{"compound": "B3H4NaO7", "space_group": "C2/c, monoclinic", "method": "r2SCAN", "B/G ratio": 2.04, "longitudinal sound velocity [km s⁻¹]": 5.36, "shear sound velocity [km s⁻¹]": 2.92, "mean sound speed [km s⁻¹]": 3.26, "Θ_D [K]": 464, "κ_ph,min [W m-1 K-1]": 1.4}